Calculations on the phosphorus–oxygen complex (PSi–OC) in 4H-silicon carbide (4H, q = +2, Cs symmetry) with HSE06 at r²SCAN's lattice yield an interatomic distance d_P–C from the defect P, averaged over 3 adjacent C atoms of 1.787 Å and an interatomic distance d_O–Si from the defect O, averaged over 3 adjacent Si atoms of 1.843 Å.